Computed values

compound, case, method, mean d(O-Zr) of the bonds to the surface [Å], mean Bader (QTAIM) charge of a molecule's largest adsorbed fragment [e], dipole moment change per cell with respect to the uninhibited surface (positive end outward = positive) [e Å]
hydroxylated m-ZrO2(-111) slab carrying 4.5 bridging OH per nm², "full inhibitor layer of ethanol (bound by EtOH + OH* → C2H5O* + H2O), 4.5 molecules per nm² in a 1.33 nm² surface cell", r2SCAN+rVV10, 2.23, -0.69, 0.35